First-principles data

At the DFT (PBEsol) level, Sn4SeS7 (space group R3m) shows an enthalpy of mixing ΔH_mix from the Fd-3m end members SnS2 and SnSe2 of 1.974 meV per atom.